First-principles data

crystal & case & theory & remark & result \\
\hline
bare hexagonal La2O3(0001) & ordered monolayer of the carboxylic acid C19H38O2 (R-COOH → RCOO* + H*, R = octadecyl, H* on a surface anion), 3.74 molecules per nm², 2 per cell & rev-vdW-DF2 & not checked against measurements; includes a rearrangement of the surface & reaction energy per molecule (from the uncoated surface and the gas, negative if favourable) -3.39 eV; reaction energy per area (from the uncoated surface and the gas, negative if favourable) -12.7 eV/nm² \\
clean (001) surface of monoclinic ZrO$_{2}$ & ordered monolayer of the carboxylic acid C11H5F17O2 (R-COOH → RCOO* + H*, R = 1H,1H,2H,2H-perfluorodecyl, H* on a surface anion), coverage 3.73 molecules nm⁻², 1 per surface cell & optB88-vdW on rev-vdW-DF2 geometries & not checked against measurements; the surface may rebuild to a lower form; includes a rearrangement of the surface & reaction energy per molecule (from the uncoated surface and the gas, negative if favourable) -3.49 eV \\
hydroxylated (0001) surface of α-quartz SiO$_{2}$ (geminal silanols, 9.7 OH/nm²) & ordered monolayer of the aminosilane C11H19NSi (O-H* + R-SiMe2(NMe2) → O-SiMe2R* + HNMe2, R = benzyl), coverage 3.25 molecules nm⁻², 2 per surface cell & BEEF-vdW on rev-vdW-DF2 geometries & not checked against measurements & reaction energy per molecule (from the uncoated surface and the gas, negative if favourable) -0.16 eV \\
Pt(111) (clean surface) & ordered monolayer of the sulfonic acid C12H26O3S (R-SO3H → RSO3* + ½ H2, R = dodecyl), coverage 4.28 molecules nm⁻², 2 per surface cell & rev-vdW-DF2 & not checked against measurements; includes a rearrangement of the surface & reaction energy per molecule (from the uncoated surface and the gas, negative if favourable) -1.33 eV; reaction energy per area (from the uncoated surface and the gas, negative if favourable) -5.7 eV/nm² \\